Computed values

When a Mg dopant on an In site in Zr6CoIn2 (P-62m, no. 189) (25% Mg) is calculated with r²SCAN, the cell length a is 8.146 Å, the cell length c is 3.365 Å, the mean dopant-site bond length (CN = 11) is 3.132 Å and the relative change in mean atomic volume is -0.146 %.
We ran r²SCAN on TiAlBr6 (R-3, no. 148) and found that its cell length a is 6.442 Å, its cell length c is 17.41 Å, its density is 4.415 g/cm3, its average distance from each atom to its closest neighbor is 2.532 Å and its Br–neighbour distance averaged over the 2 closest atoms is 2.557 Å.
When Zr3Ru4Ga (R-3m) is calculated with r²SCAN, the cell length a is 4.521 Å and the cell length c is 22.14 Å.
When a Bi dopant on a S site in α-HgS (1 in 12) is calculated with r2SCAN+D3(BJ), the cell length a is 4.222 Å, the cell length c is 9.633 Å, the mean dopant-site bond length (CN = 2) is 2.731 Å and the relative change in mean atomic volume is 4.042 %.